* thermal atomic layer deposition of Ir on Ir(100) using (η5-cyclopentadienyl)(η4-1,3-butadiene)iridium, then O3, then H2, doses: 10 Pa for 2 s then 100 Pa for 10 s then 100 Pa for 10 s, with 5 s purges: a mean-field microkinetic model on rev-vdW-DF2 (worse than guessing on published processes) (remark: this model missed its lab check; the model has no sink for the precursor's carbon, so any that stays limits growth; self-limited growth) net areal density of Ir atoms added per cycle at 100 °C 1.7 atoms/nm², net areal density of Ir atoms added per cycle at 200 °C 1.7 atoms/nm², net areal density of Ir atoms added per cycle at 300 °C 1.7 atoms/nm²